r²SCAN predicts that a (001)-oriented surface of Sr-Ag compound SrAg (Pnma, No. 62) (top layer a half-occupied layer of SrAg, then SrAg, SrAg, SrAg and SrAg) has an outer atoms move out from slab middle (Ag) of -0.28 Å and an outer atoms move out from slab middle (Sr) of -0.05 Å.